Calculated properties

Cr6GaGe (Pm-3), +2.4% biaxial strain in the (001) plane, other dimensions held by DFT (r2SCAN) => computed band-gap energy 0.00 eV